Simulation summary

crystal, space group, system, method, calculated band gap [eV]
Ca3NSb, P63/mmc, -, r2SCAN50, 3.37
LuAP, Pmc21, -, HISS+SOC, 6.86
Hf2Zr4TiVN4, Imm2, -, r2SCAN, 0.00
ordered Al0.5Ga0.5N, P3m1, superlattice period 3 + 3, HSE06, 3.93
Ga3PAsN, Imm2, -, PBEsol, 0.00
CdMoN2, P63/mmc, -, LDA, 0.00
InBNP, P3m1, under an applied pressure of 5 GPa, HSE06, 0.81
TiSnTe4, P3m1, (0001)-plane biaxial strain: -0.75%, HSE06, 0.00
RuIn3, P42/mnm, (110)-plane biaxial strain: +1%, optPBE-vdW, 0.22
SrCu2O3, Pmmn, -1% [001] uniaxial strain, PBEsol, 0.00
TiNbAl6, Cmmm, -, PBEsol+DMFT, 0.00
Fr2AgGaF6, Fm-3m, (111)-plane biaxial strain: +1.5%, HSE03, 4.58
MnFeZn4, P4/mmm, +1.6% [100] uniaxial strain, HISS, 0.00
Ti3Se, R-3c, -, HSE06, 0.00
Ag2Cu2TiTe4, I-42m, (001)-plane biaxial strain: +1.5%, HSE06, 1.63
ScSiSe3, R-3, -, r2SCANh, 2.06